[DFT (r2SCAN)] tetragonal Ti₄TaN₄ in #87: interband ε2 (3 eV) = 8.9, interband ε2 (5 eV) = 6.4
[hybrid DFT (HSE06)] monoclinic Tl₂FeP₂O₆ in #12: theoretical band gap = 3.86 eV
[DFT (r2SCAN)] orthorhombic Ce₂Co₃Ge₅ in #72: electrons per atom (filled shells, Ce 5d) = 2.5, band centre from the Fermi level (filled shells, Ce 5d) = -2.98 eV, electrons per atom (filled shells, Ce 4f) = 1.1, band centre from the Fermi level (filled shells, Ce 4f) = -0.61 eV, electrons per atom (filled shells, Co 3d) = 7.9, band centre from the Fermi level (filled shells, Co 3d) = -1.74 eV
[r2SCAN+rVV10] trigonal Sr₃Sb₂ in #164: energy above hull = 26 meV/atom, cohesive energy = 3.52 eV/atom, density = 4.41 g/cm³, formation energy with spin-orbit coupling = -1.231 eV/atom
[r2SCAN+U] monoclinic MnTcO₄Cl in #12: nearest neighbours (Tc–O) = 1.71 Å, nearest neighbours (Mn–O) = 2.17 Å, nearest neighbours (Mn–Cl) = 2.44 Å
[DFT (r2SCAN)] tetragonal Sc₄Ir₃Pd in #123: resistivity times mean free path along worst axis = 31.6 ×10⁻¹⁶ Ω m²
[DFT (r2SCAN)] tetragonal Nb₄FeSi in #124: formation energy = -0.26 eV per atom
[DFT (r2SCAN)] hexagonal Ba₃V₂O₃S₄ in #173: bulk modulus = 49 GPa